{"compound": "Cr3Th4N8", "space_group": "I4/mmm", "system": "double counting: following, bands: pbesol, kelvin: 600", "method": "PBEsol+DMFT at 600 K, paramagnetic", "paramagnet's gap by DMFT [eV]": 0.0, "paramagnet's largest lasting local moment along one axis by DMFT [μB]": 1.56, "largest instantaneous local moment along one axis by DMFT [μB]": 2.33}
{"compound": "Cs8AuIn8Ga3", "space_group": "R-3c", "method": "r2SCAN+rVV10", "formation energy [eV per atom]": -0.3}
{"compound": "YSc(BO3)2", "space_group": "R-3", "method": "AFQMC on cohesion (with the RPA's size correction)", "cohesive energy by AFQMC [eV per atom]": 7.06, "share of the cohesive energy that comes from correlation [%]": 26}
{"compound": "Sc2ZrO5", "space_group": "P-1", "method": "r²SCAN", "formation energy [eV per atom]": -3.8}
{"compound": "CoIrO3", "space_group": "Pmn2_1", "method": "r2SCAN+U", "formation energy [eV per atom]": -1.1}
{"compound": "InAlSn", "space_group": "P2", "method": "r²SCAN", "magnetic moment [μB per atom]": 0.0}
{"compound": "GeSeS", "space_group": "P-1", "method": "r2SCAN+rVV10", "formation energy [eV per atom]": -0.3}
{"compound": "V5B6", "space_group": "Cmmm", "method": "r²SCAN", "bulk modulus [GPa]": 291}